At the DFT-r2SCAN level, Pd4GeSe8 (#166) shows a resistivity times mean free path along worst axis of 24.9 ×10⁻¹⁶ Ω m².